Calculated properties

DD-PBE0 on HSE06 geometries gives a defect pair of H at an interstitial site and a vacancy on the O sublattice in hexagonal La2O3 in P-3m1 (charge -3, spin 1, on the O site with 4 La at a mean 2.39 Å, about C3v symmetry, nucleus: O with 4 La at 2.30 to 2.50 Å, 2.5 Å from the atom with the most spin, mean of 3 alike) (remark: not fully relaxed) an isotropic ¹⁷O hyperfine coupling a of -1.62 MHz, an axial ¹⁷O hyperfine coupling b (A∥ = a + 2b) of -1.46 MHz, a quadrupole coupling eQVzz/h of ¹⁷O of -1.40 MHz and a net spin on the atom (in its Voronoi cell) of 0.107 electrons.
r²SCAN on HSE06 geometries predicts that a defect pair of Ti replacing Mg and Na replacing Mg in MgO in Fm-3m (charge -1, spin 1, about C2v symmetry, nucleus: O with 4 Mg at 2.01 to 2.10 Å, 1 Ti at 2.13 Å and 1 Na at 2.23 Å, 2.13 Å from the atom with the most spin, mean of 2 alike) (remark: in a test radical the isotropic part was over 25% off the all-electron value) has an isotropic ¹⁷O hyperfine coupling a of -0.30 MHz and an axial ¹⁷O hyperfine coupling b (A∥ = a + 2b) of -2.18 MHz.
HSE06 gives Y on Hf's site next to interstitial H in HfZrO4 in Pc (polar orthorhombic phase, Hf and Zr in alternate (001) planes, charge -1, spin 1/2, about C1 symmetry, nucleus: O with 2 Zr at 2.11 to 2.30 Å and 2 Hf at 2.13 to 2.20 Å, 2.3 Å from the atom with the most spin) (remark: this charge is never the stable one) an isotropic ¹⁷O hyperfine coupling a of -7.17 MHz, an axial ¹⁷O hyperfine coupling b (A∥ = a + 2b) of -3.19 MHz, a quadrupole coupling eQVzz/h of ¹⁷O of -1.14 MHz, a field-gradient asymmetry η of 0.68, a net spin on the atom (in its Voronoi cell) of 0.032 electrons and a net s spin on the atom (in its PAW sphere) of 0.001 electrons.
HSE06 gives Cd replacing Ga in beta-Ga2O3 in C2/m (charge 0, spin 1/2, on the Ga site with 6 O at a mean 2.00 Å, about C1 symmetry, nucleus: O with 3 Ga at 1.85 to 2.05 Å and 1 Cd at 2.21 Å, 3.07 Å from the atom with the most spin) an isotropic ¹⁷O hyperfine coupling a of -5.03 MHz, an axial ¹⁷O hyperfine coupling b (A∥ = a + 2b) of -8.22 MHz, a quadrupole coupling eQVzz/h of ¹⁷O of -2.73 MHz, a field-gradient asymmetry η of 0.69, a net spin on the atom (in its Voronoi cell) of 0.046 electrons and a net s spin on the atom (in its PAW sphere) of 0.001 electrons.
DD-PBE0 on HSE06 geometries gives a defect pair of Y replacing Al and Mg replacing Al in sapphire (Al2O3) (charge +2, spin 3/2, about C1 symmetry, nucleus: O with 3 Al at 1.89 to 2.14 Å, with the most spin) an isotropic ¹⁷O hyperfine coupling a of -19.5 MHz, an axial ¹⁷O hyperfine coupling b (A∥ = a + 2b) of -39.8 MHz, a quadrupole coupling eQVzz/h of ¹⁷O of -12.9 MHz and a net spin on the atom (in its Voronoi cell) of 0.773 electrons.
PBEsol on HSE06 geometries predicts that Ni on Hf's site in HfSiO4 in I41/amd (charge 0, spin 1, about C1 symmetry, nucleus: O with 1 Si at 1.61 Å, 1 Ni at 2.05 Å and 1 Hf at 2.21 Å, 2.05 Å from the atom with the most spin) has an isotropic ¹⁷O hyperfine coupling a of -28.2 MHz, an axial ¹⁷O hyperfine coupling b (A∥ = a + 2b) of -4.98 MHz, a quadrupole coupling eQVzz/h of ¹⁷O of 3.32 MHz and a net spin on the atom (in its Voronoi cell) of 0.053 electrons.
PBEsol on HSE06 geometries predicts that a vacancy of O next to a vacancy of Y in cubic Y2O3 in Ia-3 (charge -2, spin 1/2, on the Y site with 6 O at a mean 2.28 Å, about C1 symmetry, nucleus: O with 4 Y at 2.25 to 2.35 Å, 2.35 Å from the atom with the most spin) has an isotropic ¹⁷O hyperfine coupling a of -10.9 MHz, an axial ¹⁷O hyperfine coupling b (A∥ = a + 2b) of -2.22 MHz, a quadrupole coupling eQVzz/h of ¹⁷O of 0.50 MHz and a net spin on the atom (in its Voronoi cell) of 0.042 electrons.
PBEsol on HSE06 geometries gives a defect pair of Ca replacing Zr and C replacing O in monoclinic ZrO2 in P2_1/c (charge -1, spin 1/2, on the O site with 3 Zr at a mean 2.09 Å, about C1 symmetry, nucleus: O with 1 C at 1.44 Å and 3 Zr at 2.22 to 2.25 Å, 1.44 Å from the atom with the most spin) an isotropic ¹⁷O hyperfine coupling a of -4.53 MHz, an axial ¹⁷O hyperfine coupling b (A∥ = a + 2b) of -12.4 MHz, a quadrupole coupling eQVzz/h of ¹⁷O of -6.34 MHz and a net spin on the atom (in its Voronoi cell) of 0.080 electrons.